DFT results

Task: estimate the DFT (LDA) result for TiAs in P63/mmc.
Answer: density of states within about 0.2 eV of the Fermi energy 0.409 states/eV per atom

Q: What does PW91 give for Mo₄FeCoB₄ in P4/m (+1% biaxial strain parallel to (110))?
A: The density of states within about 0.2 eV of the Fermi energy is 0.563 states/eV per atom, the DOS spin polarization near E_F is -18.69 % and the maximum spin magnetic moment on a single atom is 1.853 Bohr magnetons.

Task: estimate the rSCAN result for CoNiSbI in P3m1.
Answer: density of states within about 0.2 eV of the Fermi energy 0.649 states/eV per atom, mean magnitude of the group velocity on the Fermi surface 2.687 10⁵ m/s, DOS spin polarization near E_F -26.87 % and maximum spin magnetic moment on a single atom 1.902 Bohr magnetons

Q: What does DFT-PBE give for TiNbVN3 in P3m1 (+1.6% biaxial strain in the (11-20) plane, other dimensions held)?
A: The density of states within about 0.2 eV of the Fermi energy is 0.487 states/eV per atom, the E_strained − E_unstrained is 11.48 meV atom⁻¹ and the mean in-plane stress (negative in compression) is 11.45 GPa.